[DD-RSH-CAM] Zn4SeS3 (P-43m), interstitial P, an ordered alloy (remark: the guest may have taken a host atom's site): shortest P–S bond length, q = +5 = 2.04 Å